First-principles data

## phosphorus-doped germanium (Fd-3m) with a substitutional dopant concentration of 3.4×10²⁰ cm⁻³ (0.781 at.%), periodic neutral impurities, r2SCAN lattice of the undoped host, spin-orbit coupling neglected, conduction band minimum taken at the L point
r²SCAN results
remark: not checked against measurements
ratio of free-electron concentration to dopant concentration: 1

## SiGe (space group F-43m) doped with 7.3×10²⁰ cm⁻³ P occupying 3.12% of the Ge sublattice, long-range-ordered alloy, regularly spaced neutral dopants, constrained to the pristine r2SCAN cell, no SO coupling
LAK on r2SCAN geometries results
remark: not checked against measurements
ratio of free-electron concentration to dopant concentration: 1

## bulk SnO$_{2}$ (P42/mnm) in which As substitutes for 4.17 mol% of the Sn (dopant density 1.1×10²¹ cm⁻³), neutral dopants arranged periodically, fixed undoped r2SCAN cell, without spin-orbit interaction
LAK on r2SCAN geometries results
remark: not checked against measurements
ratio of free-electron concentration to dopant concentration: 1

## InGaZnO4 (R3m) with W on 6.25% of the In sites (7.7×10²⁰ cm⁻³), crystal with Ga and Zn in separate layers, periodic array of neutral dopants, at the undoped r2SCAN lattice, site symmetry 3m, no spin-orbit coupling
r²SCAN results
remark: not checked against measurements; one dopant per cell can't show mixed charge states; dopant states pin the Fermi level, so the carrier count is an estimate
ratio of free-electron concentration to dopant concentration: 0.54